Computed values

| formula | case | method | remark | mean optical permittivity |
|---|---|---|---|---|
| Lu-Ta co-doped m-HfO2 (P21/c), 6.25 cat% Lu and 6.25 cat% Ta | stress-free, one quasi-random Hf28Lu2Ta2O64 cell | r2SCAN+rVV10 | not checked against measurements | 4.62 |